[HSE06] AcZn3N3 (P63/m): volume per atom = 15.4 Å3/atom
[PBEsol] Ta3W2Ir (P-3m1): resistivity ρ at 300 K = 12.6 μΩ cm
[r2SCAN] Sr2SbBr (R-3m): volume per atom = 37.0 Å3/atom
[HSE06] Pb2(BO3)(IO3) (P3): calculated band gap = 3.66 eV